At the HSE06 hybrid DFT level, a Ga vacancy adjacent to a Sn-for-Ga substitution (V_{Ga}–Sn_{Ga}) in beta-Ga2O3 (in its lowest form at each charge) (remark: not checked against measurements) shows a P_min (q = -2, EF at VBM), lowest principal value of the elastic dipole tensor Pij (P > 0 for expansion) of -1.2 eV, an elastic dipole tensor, middle principal component, q = -2, EF at VBM, positive if the defect expands the lattice of 9.3 eV and a highest elastic dipole principal value for the defect with charge -2, Fermi level at the top of the valence band (expansion positive) of 17.4 eV.